First-principles data

[r2SCAN] ZrAu2Zn3 (P6/mmm): reflectance (λ = 450 nm) = 43 %, reflectance (λ = 550 nm) = 49 %, reflectance (λ = 633 nm) = 54 %, reflectance (λ = 650 nm) = 55 %